Calculated properties

Zr at the Σ11 (113)[1-10] symmetric tilt grain boundary of fcc Rh (one solute atom per 0.84 nm²) was studied in r²SCAN (remark: this method missed its lab check), where its minimum segregation energy over all sites, relative to a substitutional site in bulk Rh (negative if bound) equals -0.28 eV.